Computed values

At the r2SCAN+rVV10 level, Hf adatom on a freestanding 2H-MoTe2 monolayer (remark: such values missed their lab check) shows a transition level above valence band (+2/+1) of -0.44 eV, a transition level below conduction band (+2/+1) of 1.61 eV and a transition level relative to the vacuum level (+2/+1) of -5.51 eV. At the LDA level, a rhombohedral-stacked WS2 bilayer in the AbA BcB configuration (P⊥ = 2 GPa, sites bottom → top, anions uppercase) (remark: not checked against measurements) shows a valence band maximum relative to the vacuum above of -5.376 eV and a conduction band minimum relative to the vacuum above of -4.213 eV. According to r2SCAN, an O atom (bonded to 1 In and 2 Ga; 3.91 Å from the defect) at an O vacancy (charge +2; the missing O was bonded to 1 In and 2 Ga; nearest metals Ga at 2.2 Å, In at 2.3 Å, Ga at 2.4 Å, Ga at 3.4 Å and Zn at 3.5 Å) in amorphous phase of In-Ga-Zn-O with 2:3:1 cation stoichiometry (remark: not checked against measurements; a learned potential made the glass; without the cell's charged background, about 0.2 eV higher per unit of positive charge; with the core hole its sign may differ) has an initial-state O 1s binding-energy shift (relative to its element's mean in the defect-free film) of 0.22 eV and an initial-state O 1s binding-energy shift (relative to the same atom without the defect) of 0.39 eV. According to LAK on r2SCAN geometries, heavily doped SiGe (F-43m) with 3.12% substitution of Si by Tl ([Tl] = 7.3×10²⁰ cm⁻³) (ordered alloy, periodic dopants in charge state q = 0, undoped lattice parameters from r2SCAN, w/o SOC) (remark: the same calculation in HSE06 missed its lab check) has a computed change in the band gap (undoped host with as many holes in jellium) of 0.015 eV, an optical effective mass (undoped host with as many holes in jellium) of 0.335 m_e and a unscreened plasma energy (undoped host with as many holes in jellium) of 1.74 eV. At the PBE0-D3(BJ)//ωB97X-D3(BJ) level, the gas-phase dissociative electron attachment e⁻ + TaCpCl4 → TaCl4⁻ + Cp (remark: not checked against measurements; a ground state's spin is unsure) shows a thermochemical threshold energy at 0 K of 1.11 eV. According to a collision-limit estimate on r2SCAN-D4//PBE0-D3(BJ), the gas-phase reaction Ru(C6H6)(cod) → Ru(cod) + C6H6 (cod: 1,5-cyclooctadiene) (remark: not checked against measurements) has a log10 of an upper bound on the high-pressure rate constant in s⁻¹ (200 °C) of -7.5, a log10 of an upper bound on the high-pressure rate constant in s⁻¹ (300 °C) of -2.9 and a log10 of an upper bound on the high-pressure rate constant in s⁻¹ (400 °C) of 0.4. According to ωB97M-V//r2SCAN+rVV10, SiCl4 on GaN(0001) terminated by a 3:1 mix of OH and H2O on the top Ga atoms (coverage 0.95 per nm², reacted: split into SiOCl3 (with O from the surface, unbound) and Cl (on Ga), 1 Si-Cl bond opened) (remark: not checked against measurements; the slab has an unscreened polarization field; the surface is metastable, as it has a lower form; other products may be lower) has a reactive adsorption energy from the gas (negative if exothermic) of -1.62 eV. At the r2SCAN+rVV10 level, the reaction PhSH → SPh* + H* (by S-H scission, opening one of the surface's Si-O bonds; PhSH = benzenethiol) on amorphous SiO2 with 4.1 OH per nm² (1.45 nm² cell) (remark: one patch of a glass that a learned potential made; the slab has a lower form) shows a length of the new H-O bond in the product of 0.97 Å and a length of the new S-Si bond in the product of 2.18 Å. According to r2SCAN, cubic Rh [#225] (under uniaxial tension along [111], all other stress components relaxed) (remark: run without spin, though a magnetic state lies lower at the highest stress; past the first instability in r2SCAN) has a true tensile stress (at 25% tensile strain) of 38.9 GPa. According to PBE0-D3(BJ)/SMD//B3LYP-D4 with 12 explicit outer waters, the protolytic equilibrium [Nb(C4H4O6)(OH)3(H2O)] ⇌ H⁺ + [NbO(C4H4O6)(OH)2]⁻ + H2O in aqueous medium (ligand, in any protonation state: L-tartrate) (remark: the same calculation in ωB97M-V/SMD missed its lab check; the method's mean absolute error on like measurements is 2.2 log units) has a pKa at 25 °C of 2.2. According to CCSD(T)//ωB97X-D3(BJ), the reaction Ru(PH3)(g) + e⁻ → Ru(g) + PH3⁺(g) + 2e⁻ (remark: not checked against measurements; a species has a lower, rearranged form; an atom's spin-orbit lowering may be too small) has a thermochemical threshold energy at 0 K of 10.96 eV. At the HSE06 level, a Sb-for-W substitution (SbW) in 2H-WSe2 shows a distance from the Sb atom to its nearest neighbour, Se (charge 0) of 2.60 Å, a displacement of the Sb atom from the lattice site (charge 0) of 0.30 Å, a distance from the Sb atom to its nearest neighbour, Se (charge -1) of 2.61 Å, a displacement of the Sb atom from the lattice site (charge -1) of 0.29 Å, a distance from the Sb atom to its nearest neighbour, Se (charge -2) of 2.65 Å and a displacement of the Sb atom from the lattice site (charge -2) of 0.17 Å. According to r2SCAN+rVV10//PBE0-D3(BJ), the gas-phase reaction Al(N(CH3)2)2(acac) → Al(N(CH3)2)2(CH3) + CH3C(O)CHCO (acac: acetylacetonate) (remark: not checked against measurements) has a reaction enthalpy at 298 K of 340.0 kJ/mol. According to ωB97M-V//ωB97X-D3(BJ), anion dissociation (MgH(NH2)⁻ → Mg(NH2)⁻ + H, gas phase) (remark: not checked against measurements; the ion is at best metastable) has a dissociation energy at 0 K of 2.01 eV. At the harmonic transition-state theory on rev-vdW-DF2 level, SiH(CH3)2* dissociation into SiHCH3* and CH3* on W(110) (remark: this method missed its lab check on barriers) shows a log10 of the forward rate constant in s⁻¹ (200 °C) of 9.9, a log10 of the forward rate constant in s⁻¹ (300 °C) of 10.4, a log10 of the forward rate constant in s⁻¹ (400 °C) of 10.8 and a log10 of the backward rate constant in s⁻¹ (300 °C, per site at unit coverages) of 2.9. According to r2SCAN with HSE06 band edges, H at an interstitial site (H(i)) in rhombohedral TiBaO3 [#160] (best-case growth conditions for incorporation, μ_H = -0.71 eV with the elemental standard state as zero) (remark: a lower state may be missing; not checked against measurements) has a formation energy with Fermi level at valence band top (charge +1) of -1.52 eV, a formation energy with Fermi level at valence band top (charge -1) of 6.58 eV and a formation energy with Fermi level in mid gap of 0.46 eV. At the HSE06 + Boltzmann transport with a constant mean free path level, orthorhombic Au7Rb3 [#65] (after r2SCAN structural relaxation, unit cell with a < c < b) (remark: the same calculation in r2SCAN missed its lab check; a component's sign depends on the scattering that is assumed; so anisotropic that a polycrystal's value can lie far from the mean) shows an ordinary weak-field Hall coefficient at 295 K (negative if electron-like) (field along a) of 4.15 ×10⁻¹⁰ m³/C, an ordinary weak-field Hall coefficient at 295 K (negative if electron-like) (field along b) of -3.00 ×10⁻¹⁰ m³/C, an ordinary weak-field Hall coefficient at 295 K (negative if electron-like) (field along c) of 2.57 ×10⁻¹⁰ m³/C and an ordinary weak-field Hall coefficient at 295 K (negative if electron-like) (averaged over directions) of 1.24 ×10⁻¹⁰ m³/C. According to RPA+rSE@PBEsol//r2SCAN+rVV10, Ge(100)-(2×1) with one Cl on each dimer atom and adsorbed NH3 (adsorbed without dissociation, 0.78/nm²) (remark: not checked against measurements) has an adsorption energy (negative if bound) of -0.47 eV. According to r2SCAN, an O atom (of a hydroxyl; neighbours Zn at 1.96 Å (which has 4 O), In at 2.30 Å (5 O), In at 2.49 Å (7 O); H at 0.984 Å; 0.98 Å from the defect) at interstitial H (charge -1; as a hydroxyl; nearest metals In at 2.3 Å, Zn at 2.3 Å, In at 2.4 Å, In at 2.5 Å and In at 2.9 Å) in amorphous ternary oxide containing indium and zinc in a mole ratio of 2 to 1 (remark: such values missed their lab check; a learned potential made the glass; it may ionize in a larger cell; metals trap two of the electrons, and in HSE06 such forms are almost never as stable as charge +1; includes a lasting rearrangement of the glass; the sign means little, as η is near 1) has a quadrupole coupling C_Q of ¹⁷O of 4.55 MHz and a field-gradient asymmetry η of 0.98. According to harmonic transition-state theory on optB88-vdW//rev-vdW-DF2, the reaction cyclo[CCHCHCHCHCH]* → CHCHCHCHCHC* on Ni(111) (remark: the same calculation in rev-vdW-DF2 missed its lab check on barriers) has a log10 of the forward rate constant in s⁻¹ (200 °C) of 5.8, a log10 of the forward rate constant in s⁻¹ (300 °C) of 7.1, a log10 of the forward rate constant in s⁻¹ (400 °C) of 8.0 and a log10 of the backward rate constant in s⁻¹ (300 °C) of 8.6. According to r2SCAN, interstitial copper atom at a 90° Shockley partial dislocation in cubic Si [#227] (Burgers vector 1/6⟨112⟩, line along ⟨110⟩, glide plane (111), core structure: glide set, with the single-period reconstruction, one defect per 15.4 Å of line) has a distance from Cu to its nearest atom (at the core, charge +1) of 2.41 Å, a Löwdin charge of Cu (at the core, charge +1) of 0.84 e, a distance of its best site from the core's centre (charge +1) of 1.1 Å and an excess Voronoi volume of its best site in the clean core (charge +1) of 2.9 %. At the r2SCAN-D4//ωB97X-D3(BJ) level, gaseous LaH2(NH2) (name: amidodihydridolanthanum) (remark: not checked against measurements) shows a vertical ionization energy of 8.13 eV, an adiabatic ionization energy (the cation is rearranged) of 6.36 eV, a vertical electron affinity of 0.57 eV, an adiabatic electron affinity of 0.65 eV and an anion vertical detachment energy of 0.72 eV. According to B2GP-PLYP-D3(BJ)//ωB97X-D3(BJ), the gas-phase dissociative electron attachment e⁻ + BHEt2 → BEt2⁻ + H (remark: not checked against measurements) has a thermochemical threshold energy at 0 K of 4.15 eV. According to LAK on r2SCAN geometries, an O atom (bonded to 3 In and 1 Ga; to 2 In and 1 Ga without the defect; 2.53 Å from the defect) at an O vacancy holding one H (charge -1; as H on metal; the missing O was bonded to 1 In, 1 Ga and 2 Zn; nearest metals Zn at 1.7 Å, Zn at 1.8 Å, Ga at 1.8 Å, In at 2.6 Å and Zn at 3.3 Å) in amorphous InGaZnO4 (cooled at 270 K/ps) (remark: such values missed their lab check; a learned potential made the glass; it may ionize in a larger cell; metals trap two of the electrons, and in HSE06 such forms are almost never as stable as charge +1) has a quadrupole coupling C_Q of ¹⁷O of 3.61 MHz.